According to r2SCAN, Y3Rh4As4 (Immm) has an average Y Bader charge of 1.72 e, an average Rh Bader charge of -0.52 e and an average As Bader charge of -0.77 e.
At the r²SCAN+U level, V(OH)3 (P-1) shows an average V Bader charge of 2.01 e, an average O Bader charge of -1.28 e and an average H Bader charge of 0.61 e.
According to r2SCAN, SrAg2Au (R3m) has an average Sr Bader charge of 1.44 e, an average Ag Bader charge of -0.28 e and an average Au Bader charge of -0.88 e.
According to r²SCAN+rVV10, K2NaAsI6 (R3) has an average K Bader charge of 0.86 e, an average Na Bader charge of 0.86 e, an average As Bader charge of 0.70 e and an average I Bader charge of -0.54 e.
According to r2SCAN, La3AgZn8 (R3m) has an average La Bader charge of 1.19 e, an average Ag Bader charge of -0.36 e and an average Zn Bader charge of -0.40 e.
At the r²SCAN+rVV10 level, Cm2PoS2 (P-3m1) shows a Bader partial charge averaged over Cm sites of 1.77 e, an average Po Bader charge of -1.10 e and an average S Bader charge of -1.23 e.
At the r2SCAN level, MgPd2Ga2 (P4/mbm) shows an average Mg Bader charge of 1.58 e, an average Pd Bader charge of -0.99 e and an average Ga Bader charge of 0.20 e.
At the r2SCAN level, Sr6Zn5Ga (Cmmm) shows an average Sr Bader charge of 1.24 e, an average Zn Bader charge of -1.19 e and an average Ga Bader charge of -1.51 e.
At the r2SCAN level, V4Ru3Ir (Pmmm) shows an average V Bader charge of 1.16 e, an average Ru Bader charge of -1.05 e and an average Ir Bader charge of -1.48 e.
At the r2SCAN level, V2Co2Ir2ZnAl (P-4m2) shows an average V Bader charge of 1.22 e, an average Co Bader charge of -0.23 e, an average Ir Bader charge of -2.18 e, an average Zn Bader charge of 0.28 e and an average Al Bader charge of 2.10 e.
According to r²SCAN+rVV10, RbYGeS3 (P21/m) has an average Rb Bader charge of 0.83 e, an average Y Bader charge of 2.02 e, an average Ge Bader charge of 0.75 e and an average S Bader charge of -1.20 e.
At the r2SCAN level, Ba6Cu2Sn7 (C2/m) shows an average Ba Bader charge of 1.18 e, an average Cu Bader charge of -0.34 e and an average Sn Bader charge of -0.92 e.
At the r2SCAN level, Y2MnCoGe2C (Cm) shows an average Y Bader charge of 1.72 e, an average Mn Bader charge of 0.46 e, an average Co Bader charge of -0.11 e, an average Ge Bader charge of -1.09 e and an average C Bader charge of -1.62 e.
According to r2SCAN, Nd3MnAlS7 (P63) has an average Nd Bader charge of 1.99 e, an average Mn Bader charge of 1.21 e, an average Al Bader charge of 2.36 e and an average S Bader charge of -1.36 e.
At the r2SCAN level, Pb(OH)Br (Pnma) shows an average Pb Bader charge of 1.36 e, an average O Bader charge of -1.24 e, an average H Bader charge of 0.57 e and an average Br Bader charge of -0.69 e.
According to r2SCAN, TaVS (P21/c) has an average Ta Bader charge of 0.64 e, an average V Bader charge of 0.88 e and an average S Bader charge of -1.51 e.
According to r2SCAN, CuGa5O8 (F-43m) has an average Cu Bader charge of 0.77 e, an average Ga Bader charge of 1.96 e and an average O Bader charge of -1.32 e.
According to r2SCAN, Y2PdAu3 (Pmm2) has an average Y Bader charge of 1.83 e, an average Pd Bader charge of -0.84 e and an average Au Bader charge of -0.94 e.
According to r²SCAN+rVV10, Fr2PbBi2 (C2/m) has an average Fr Bader charge of 0.67 e, an average Pb Bader charge of -0.02 e and an average Bi Bader charge of -0.66 e.
According to r²SCAN+U, Cs2CeInCl6 (Pmmn) has an average Cs Bader charge of 0.90 e, an average Ce Bader charge of 2.07 e, an average In Bader charge of 0.82 e and an average Cl Bader charge of -0.78 e.
At the r²SCAN+U level, Sr3CaMn3TiO12 (Pma2) shows an average Sr Bader charge of 1.62 e, an average Ca Bader charge of 1.63 e, an average Mn Bader charge of 2.02 e, an average Ti Bader charge of 2.37 e and an average O Bader charge of -1.24 e.
According to r2SCAN, orthorhombic LaInO3 (Pnma) has an average La Bader charge of 2.15 e, an average In Bader charge of 1.94 e and an average O Bader charge of -1.36 e.
According to r2SCAN, Sr2RhIrSn4 (Amm2) has an average Sr Bader charge of 1.37 e, an average Rh Bader charge of -1.12 e, an average Ir Bader charge of -1.49 e and an average Sn Bader charge of -0.03 e.
At the r²SCAN+U level, Ca2CuF6 (Cmce) shows an average Ca Bader charge of 1.70 e, an average Cu Bader charge of 1.42 e and an average F Bader charge of -0.80 e.
At the r²SCAN+rVV10 level, Na3LaHo2Te6 (C2/m) shows an average Na Bader charge of 0.86 e, an average La Bader charge of 1.74 e, an average Ho Bader charge of 1.80 e and an average Te Bader charge of -1.32 e.
According to r2SCAN, CaMoON2 (P1) has an average Ca Bader charge of 1.58 e, an average Mo Bader charge of 2.41 e, an average O Bader charge of -1.28 e and an average N Bader charge of -1.35 e.
According to r2SCAN, CaCo2Ga2B (P4/mmm) has an average Ca Bader charge of 1.36 e, an average Co Bader charge of -0.27 e, an average Ga Bader charge of -0.18 e and an average B Bader charge of -0.48 e.
According to r2SCAN, Mg4RhPdGe2 (P-6m2) has an average Mg Bader charge of 1.53 e, an average Rh Bader charge of -2.61 e, an average Pd Bader charge of -2.17 e and an average Ge Bader charge of -0.67 e.
According to r²SCAN+U+rVV10, TlSn2VBr8 (P-1) has an average Tl Bader charge of 0.74 e, an average Sn Bader charge of 1.20 e, an average V Bader charge of 1.62 e and an average Br Bader charge of -0.59 e.
At the r2SCAN level, Ba2Ag3In4Ge (P-4m2) shows an average Ba Bader charge of 1.28 e, an average Ag Bader charge of -0.64 e, an average In Bader charge of 0.00 e and an average Ge Bader charge of -0.64 e.
According to r2SCAN, Co2AuGe4 (R-3m) has an average Co Bader charge of -0.27 e, an average Au Bader charge of -0.47 e and an average Ge Bader charge of 0.25 e.
According to r2SCAN, CaCu5-type NdIr5 has an average Nd Bader charge of 1.75 e and an average Ir Bader charge of -0.35 e.